1. PdH in Fm-3m: r2SCAN elastic modulus C$_{66}$ 63.3 GPa
2. B2 cobalt aluminide in Pm$\bar{3}$m: r2SCAN elastic modulus C$_{66}$ 161 GPa